First-principles data

| Formula | Case | Theory | Dipole moment [D] |
|---|---|---|---|
| gaseous In(CH3O)2F | - | ωB97X-D3(BJ) | 0.17 |
| gaseous AlH(CH3)(OH) | - | ωB97X-D3(BJ) | 0.61 |
| gaseous SbCl3(OMe2) | name: trichloro(dimethyl ether)antimony | ωB97M-V without VV10//ωB97X-D3(BJ) | 5.02 |
| gaseous Ta(NH2)Cl4 | - | ωB97X-D3(BJ) | 2.41 |
| gaseous MoCl4(thf)2 | name: tetrachlorobis(tetrahydrofuran)molybdenum | ωB97M-V without VV10//ωB97X-D3(BJ) | 0.01 |
| gaseous Ta(CH3O)3I2 | - | ωB97X-D3(BJ) | 2.15 |
| gaseous IrH(CH3O)(EtCp)(CO) | - | ωB97X-D3(BJ) | 3.51 |
| gaseous HfBrI3 | - | ωB97X-D3(BJ) | 0.33 |